{"compound": "amorphous InGaZnO4", "system": "In atom (bonded to 6 O; 2.75 Å from the defect) at interstitial H (charge -1; as a hydroxyl; nearest metals Zn at 2.5 Å, Ga at 2.7 Å, Zn at 2.7 Å, In at 2.8 Å and Zn at 2.8 Å)", "method": "DFT (r2SCAN)", "remark": "such values missed their lab check, which had only other elements; a learned potential made the glass; metals trap two of the electrons, and in HSE06 such forms are almost never as stable as charge +1; includes a lasting rearrangement of the glass", "QCC C_Q for In-115 [MHz]": -278, "asymmetry parameter of the nuclear quadrupole interaction": 0.43}